Q: What does r²SCAN shifted to the HSE06 gap give for monoclinic Ti2VSe4 (No. 8)?
A: The refractive index n (λ → ∞) is 3.98, the ε∞ is 15.9, the n at 589 nm is 3.73, the long-wavelength birefringence is 0.624, the optical anisotropy Δn (589 nm) is 0.658 and the energy at which direct absorption first reaches 1 per micrometre is 1.23 eV.

Q: What does r²SCAN+rVV10 give for Ag2PbNpBr8 (P-1)?
A: The magnetic polarization J is 0.093 T.